At the r2SCAN+U level, Ca3Fe2Mo2O12 [P1] shows an elastic stiffness constant C45 of -2.5 GPa, an elastic stiffness constant C46 of 0.0 GPa and an elastic stiffness constant C56 of -0.8 GPa.

According to r2SCAN+rVV10, C₉H₁₂N₄O [No. 4] has an elastic stiffness constant C44 of 6.1 GPa, an elastic stiffness constant C55 of 10.4 GPa, an elastic stiffness constant C66 of 6.7 GPa, an elastic stiffness constant C15 of -5.2 GPa, an elastic stiffness constant C25 of -2.2 GPa and an elastic stiffness constant C35 of -1.5 GPa.